Simulation summary

| compound | space group | theory | result |
|---|---|---|---|
| Li2Fe2Br7 | Pc | r2SCAN+U+rVV10 | mean atoms-in-molecules (AIM) charge on Li 0.91 e; mean atoms-in-molecules (AIM) charge on Fe 1.32 e; mean atoms-in-molecules (AIM) charge on Br -0.64 e |
| CaY4In5 | P4/mmm | r²SCAN | mean atoms-in-molecules (AIM) charge on Ca 1.30 e; mean atoms-in-molecules (AIM) charge on Y 1.42 e; mean atoms-in-molecules (AIM) charge on In -1.39 e |
| ScMgZr2N | P4/mmm | r²SCAN | mean atoms-in-molecules (AIM) charge on Sc 1.26 e; mean atoms-in-molecules (AIM) charge on Mg 1.34 e; mean atoms-in-molecules (AIM) charge on Zr -0.21 e; mean atoms-in-molecules (AIM) charge on N -2.17 e |
| Cs2RbTiCl6 | C2/m | r2SCAN+U+rVV10 | mean atoms-in-molecules (AIM) charge on Cs 0.89 e; mean atoms-in-molecules (AIM) charge on Rb 0.85 e; mean atoms-in-molecules (AIM) charge on Ti 1.94 e; mean atoms-in-molecules (AIM) charge on Cl -0.76 e |
| AuIrTe4 | P2/m | r2SCAN+rVV10 | mean atoms-in-molecules (AIM) charge on Au -0.28 e; mean atoms-in-molecules (AIM) charge on Ir -0.36 e; mean atoms-in-molecules (AIM) charge on Te 0.16 e |
| SrMgCuGa2 | Imm2 | r²SCAN | mean atoms-in-molecules (AIM) charge on Sr 1.35 e; mean atoms-in-molecules (AIM) charge on Mg 1.43 e; mean atoms-in-molecules (AIM) charge on Cu -1.07 e; mean atoms-in-molecules (AIM) charge on Ga -0.85 e |
| Ca3Ga2Ge3O12 | Ia-3d | r²SCAN | mean atoms-in-molecules (AIM) charge on Ca 1.62 e; mean atoms-in-molecules (AIM) charge on Ga 2.06 e; mean atoms-in-molecules (AIM) charge on Ge 2.43 e; mean atoms-in-molecules (AIM) charge on O -1.35 e |
| Nb3C2 | Fddd | r²SCAN | mean atoms-in-molecules (AIM) charge on Nb 1.26 e; mean atoms-in-molecules (AIM) charge on C -1.89 e |
| NaAg2CrCl6 | P21/c | r2SCAN+U | mean atoms-in-molecules (AIM) charge on Na 0.89 e; mean atoms-in-molecules (AIM) charge on Ag 0.64 e; mean atoms-in-molecules (AIM) charge on Cr 1.67 e; mean atoms-in-molecules (AIM) charge on Cl -0.64 e |
| WMnCoIr | Pmmm | r²SCAN | mean atoms-in-molecules (AIM) charge on W 0.70 e; mean atoms-in-molecules (AIM) charge on Mn 0.52 e; mean atoms-in-molecules (AIM) charge on Co -0.05 e; mean atoms-in-molecules (AIM) charge on Ir -1.17 e |
| Ca2RhPt2 | Immm | r²SCAN | mean atoms-in-molecules (AIM) charge on Ca 1.40 e; mean atoms-in-molecules (AIM) charge on Rh -0.64 e; mean atoms-in-molecules (AIM) charge on Pt -1.08 e |
| VBO4 | P-1 | r²SCAN | mean atoms-in-molecules (AIM) charge on V 2.34 e; mean atoms-in-molecules (AIM) charge on B 2.45 e; mean atoms-in-molecules (AIM) charge on O -1.20 e |